Calculated properties

| formula | case | theory | remark | highest occupied level of the slab (before the step, relative to vacuum) [eV] | lowest unoccupied level of the slab (before the step, relative to vacuum) [eV] | highest occupied level of the slab (after the step, with any gaseous product gone, relative to vacuum) [eV] |
|---|---|---|---|---|---|---|
| dimerized Si(100)-(2×1) with one terminal Si-F bond per dimer atom | etch step (*Si)2(*SiF)SiF + MeOH(g) → (*Si)2(*SiF)Si(OCH3) + HF(g) (MeOH replacing F), 1.18 nm² supercell | r²SCAN+rVV10 | its k-points omit Γ, so the gap may be too wide | -6.77 | -5.34 | -6.26 |